Simulation summary

Q: What does r2SCAN meta-GGA give for the (101) surface of Fe2Pd (space group I4/mmm)?
A: The work function is 4.17 eV.

Task: estimate the r2SCAN meta-GGA result for the (001) surface of CoOs2As6 (space group P-1) (no spin).
Answer: work function 5.03 eV